{"formula": "BaAg3P", "sg": "P3m1", "xc": "r²SCAN", "volume [Å³/atom]": 23.3}
{"formula": "monoclinic Ba3Ni3As4", "sg": "C2/m, monoclinic", "xc": "r²SCAN", "volume [Å³/atom]": 24.4}
{"formula": "hexagonal ReMn", "sg": "P-6m2, hexagonal", "case": "NM calculation", "xc": "r²SCAN", "volume [Å³/atom]": 12.8}
{"formula": "monoclinic AlRhZrO5", "sg": "Pc, monoclinic", "xc": "r²SCAN", "volume [Å³/atom]": 10.1}
{"formula": "orthorhombic NbMoO2", "sg": "Pmn2_1, orthorhombic", "xc": "r²SCAN", "volume [Å³/atom]": 12.7}
{"formula": "tetragonal La2HfO4", "sg": "I4/mmm, tetragonal", "xc": "r²SCAN", "volume [Å³/atom]": 16.7}
{"formula": "orthorhombic TaFeAl2", "sg": "Pnma, orthorhombic", "xc": "r²SCAN", "volume [Å³/atom]": 14.4}
{"formula": "monoclinic ordered Bi2Te0.5S2.5", "sg": "P2_1/m, monoclinic", "xc": "r²SCAN", "volume [Å³/atom]": 28.9}
{"formula": "tetragonal Sc2MoMn6", "sg": "I4_1/amd, tetragonal", "xc": "r²SCAN", "volume [Å³/atom]": 15.8}
{"formula": "monoclinic CuTaWO7", "sg": "P2_1, monoclinic", "xc": "r2SCAN+rVV10", "volume [Å³/atom]": 11.8}
{"formula": "monoclinic Ga3TiO6", "sg": "C2, monoclinic", "xc": "r2SCAN+U", "volume [Å³/atom]": 10.0}
{"formula": "trigonal HfNb3Fe8", "sg": "P3m1, trigonal", "xc": "r²SCAN", "volume [Å³/atom]": 13.9}